Simulation summary

Q: What does LAK ΔSCF on r2SCAN geometries give for a Hf atom (bonded to 5 O at 2.05 to 2.48 Å and 1 N at 2.33 Å; 1.8 Å from the defect's centre; 2.4 Å into the amorphous HfO2 from the electrode's outer plane) at an O vacancy (2.0 Å into the amorphous HfO2 from the electrode's outer plane) in a stack of amorphous HfO2 between TiN(001) electrodes (remark: atoms' shifts narrowly missed their lab check; one small model of the interface; the stack has a lower, rebuilt form; without the defect, a final state screened by an electron from the metal, up to 1 eV under the poorly screened one; the frozen core made Hf's shifts 21% too large in test molecules)?
A: The ΔBE (Hf 4f, same atom, with defect minus without) is -0.90 eV.

Task: estimate the HSE06 result for C on B's site beside P on N's site in free-standing monolayer h-BN (remark: such sites, shapes and spins missed their lab check).
Answer: shortest C–N bond length, charge state 0 1.41 Å, C Bader charge, charge state 0 0.19 e, shortest P–C bond length, charge state 0 1.79 Å, P Bader charge, charge state 0 0.19 e, total spin magnetisation (q = -1) 0.0 μB and shortest C–N bond length, charge state -1 1.45 Å

Q: What does r2SCAN give for a Hf_Si-C_Si pair in quartz (SiO2) (space group P3_221) (q = 0) (remark: such values missed their lab check)?
A: The initial-state shift in O 1s core-electron binding energy (ΔCEBE) from its perfect-crystal value, for a single atom 4.1 Å from the defect center is 0.10 eV and the initial-state shift in Si 2p core-electron binding energy (ΔCEBE) from its perfect-crystal value, for a single atom 4.7 Å from the defect center is -0.16 eV.

Task: estimate the transition-state theory on rev-vdW-DF2//r2SCAN+rVV10 result for the reaction N-H* + SiH(NMe2)3 → N-SiH(NMe2)2* + HNMe2 (SiH(NMe2)3 = tris(dimethylamino)silane) on a-Si3N4 with an areal density of 4.3 per nm² for NH2 and 4.3 per nm² for NH (1.16 nm² supercell, gas pressure 10 Pa) (remark: this method missed its lab check on sticking probabilities; its edge-sharing tetrahedra may be unusually reactive; one patch of a glass that a learned potential made; the adsorbed and transition states count from slightly different forms of the surface; the slab has a lower form).
Answer: log10 of the net rate per site in s⁻¹ at 150 °C, ignoring competing reactions -8.6, log10 of the net rate per site in s⁻¹ at 250 °C, ignoring competing reactions -7.5, log10 of the net rate per site in s⁻¹ at 350 °C, ignoring competing reactions -6.7 and log10 of the net rate per site in s⁻¹ at 450 °C, ignoring competing reactions -6.1